DFT results

r2SCAN+rVV10 gives the etch step (*Si)GeH2Cl + HCl(g) → *SiH + GeH2Cl2(g) (HCl breaking the last Ge-Si back bond) on Si(111), with one H on each top Si atom (1.15 nm² cell) a newly formed Si–H bond distance in the product state of 1.50 angstrom.